First-principles data

With r²SCAN, we obtain for NaPt3Si2 (space group Imm2) a bulk modulus of 137 GPa. With PBEsol, we obtain for Mg15Hf48GeN16 (space group Fmm2) a bulk modulus of 123 GPa.